Simulation summary

crystal & system & method & ΔE vs. the undeformed cell [meV per atom] & direction-averaged in-plane stress σ$_{ip}$ (positive for tension) [GPa] \\
\hline
L12 SnPd$_3$ & +1.5% (111) biaxial strain & HSE06 & 6.716 & 3.968 \\